Q: What does RPBE//rev-vdW-DF2 give for the reaction H2* → 2 H* on Ru(10-15) precovered with 2.4 PhEt per nm² (1.69 nm² cell, PhEt: ethylbenzene) (remark: getting through the layer probably has a higher barrier; no saddle, as the path falls straight to the products; the top lies below the separated reactants or products)?
A: The maximum energy along the proposed path relative to the separately adsorbed products is 1.24 eV and the top of the proposed energy profile, with the gas-phase reactant as the zero of energy is -0.14 eV.